Q: What does DFT (PBEsol) give for Cs2Rh2NiS4 (Cmcm, #63)?
A: The magnetic moment is 0.0 μ_B/atom.

Task: estimate the SCAN result for TaCo2Al3 (P4/mmm, #123).
Answer: average DOS within approximately ±0.2 eV of the Fermi level 0.459 states/eV per atom

Q: What does DFT (r2SCAN) give for ordered In0.5Ga0.5As0.25Sb0.75 (P3m1, #156)?
A: The unit-cell edge length a is 4.399 Å, the c-axis lattice parameter is 14.56 Å, the crystal density is 5.505 g/cc and the average nearest-neighbor distance ⟨d_NN⟩ is 2.682 Å.

Q: What does DFT-LDA give for HfNbCS (P-3m1) (remark: doubtful: it includes the strain energy of another functional's geometry)?
A: The energy per atom referenced to the P-6m2 atomic arrangement is 6.887 meV per atom.

Task: estimate the hybrid DFT (HSE06) result for LuVPO (Pmma, #51) (+2% (100) biaxial strain, out-of-plane dimension fixed).
Answer: average nearest-neighbor distance ⟨d_NN⟩ 2.271 Å, min. Lu–1NN distance 2.140 Å and distance from Lu to its farthest first-shell neighbor 2.140 Å

Task: estimate the DFT (r2SCAN) result for Sc3AlO6 (R3, #146).
Answer: strong-absorption onset (α = 10 μm⁻¹) 5.086 eV, reflectivity at 589 nm 12.32 %, index of refraction at 589 nm 2.082, Im(ñ) at 589 nm 0.000, index of refraction at 193 nm 2.507 and Im(ñ) at 193 nm 0.976

Q: What does MACE-MPA-0 (machine-learned potential) give for RhAg2Cu3 (P3m1, #156)?
A: The C44 is 32.83 GPa, the Hill-averaged Poisson ratio is 0.341, the polycrystalline P-wave velocity is 4.263 km/s, the polycrystalline shear wave velocity is 2.093 km/s and the θ_D from elastic constants is 286.4 K.

Q: What does WC give for In4Ga2N3As3 (P3m1, #156) (biaxially strained by +2.25% in the (0001) plane)?
A: The average DOS within approximately ±0.4 eV of the Fermi level is 0.129 states/eV per atom.